{"compound": "AlIn3O6", "space_group": "R3", "system": "Ge_{In} defect (site 3 of 3), 16.7% Ge doping", "method": "r2SCAN+D3(BJ)", "remark": "doubtful", "net magnetic moment of the simulation cell (spin only) [μ_B]": 0.094, "highest spin moment of any atom [μ_B]": 0.031}
{"compound": "Sn2CaMg2S5(100) surface", "space_group": "I4/mmm", "system": "film thickness 6.0 Å", "method": "PBE", "surface energy γ [J/m2]": 0.66}